Simulation summary

DFT (r2SCAN) gives neutral v(Pt) (site 1 of 4) in Ca₃LaPt₈ (space group P3m1, trigonal) (36-atom cell) a density of states within about 0.4 eV of the Fermi level of 0.515 states/eV per atom.
DFT (PBEsol) gives neutral v(In) in SrInBi₂ (space group P4/mmm, tetragonal) (32-atom cell) a density of states within about 0.4 eV of the Fermi level of 0.474 states/eV per atom.
r2SCAN+rVV10+SOC predicts that Mo(Si) in Ta₂Si (space group I4/mcm, tetragonal) (1 in 8) has a density of states within about 0.4 eV of the Fermi level of 0.620 states/eV per atom.
OFR2 predicts that neutral Te(Sn) (next to 6 Se) in AgSn₂TeSe₃ (space group R-3m, rhombohedral) (28-atom cell) has a density of states within about 0.4 eV of the Fermi level of 0.406 states/eV per atom.
DFT (r2SCAN) gives a neutral In-on-Bi antisite (site 1 of 2) in Ni2InBi (space group P-6m2) (36-atom cell) a density of states within about 0.4 eV of the Fermi level of 0.617 states/eV per atom.
AM05 predicts that Sr₂Au₃CuGa₄ (space group C222, orthorhombic) has a density of states within about 0.4 eV of the Fermi level of 0.456 states/eV per atom.
DFT (PBEsol) gives Pd₂CdIn₅ (space group Amm2, orthorhombic) a density of states within about 0.4 eV of the Fermi level of 0.319 states/eV per atom.
DFT (PBEsol) predicts that BeAg₂SnSe₄ (space group I-42m, tetragonal) has a density of states within about 0.4 eV of the Fermi level of 0.191 states/eV per atom.
r2SCAN+D3(BJ) predicts that WMoS₂Te₂ (space group P2₁/m, monoclinic) has a density of states within about 0.4 eV of the Fermi level of 0.289 states/eV per atom.
optPBE-vdW predicts that a neutral Si vacancy in MnP-type NiSi (space group Pnma) (32-atom cell) has a density of states within about 0.4 eV of the Fermi level of 0.292 states/eV per atom.
DFT (PBEsol) gives W substituting for Mo (next to 8 Mo) in Ta3Mo5 (space group Im-3m) (1 in 20) a density of states within about 0.4 eV of the Fermi level of 0.576 states/eV per atom.
DFT-LDA predicts that P substituting for Bi in InBi (space group P4/nmm) (25% P) has a density of states within about 0.4 eV of the Fermi level of 0.392 states/eV per atom.
DFT (r2SCAN) gives neutral Pt(Cu) (next to 3 Al, 6 Cu and 3 Pt) in PtCu₃Al (space group R3m, rhombohedral) (35-atom cell) a density of states within about 0.4 eV of the Fermi level of 0.376 states/eV per atom.
BEEF-vdW gives Pt₄NiCu₁₁ (space group Fmmm, orthorhombic) a density of states within about 0.4 eV of the Fermi level of 0.624 states/eV per atom.
DFT (PBEsol) gives Li(Mg) in CaMg₂Au₂ (space group I4/mmm, tetragonal) (1 in 10) a density of states within about 0.4 eV of the Fermi level of 0.431 states/eV per atom.
DFT (r2SCAN) predicts that W(Ta) in TiTa₂Ru₆Al₃ (space group P-3m1, trigonal) (12.5% W) has a density of states within about 0.4 eV of the Fermi level of 0.423 states/eV per atom.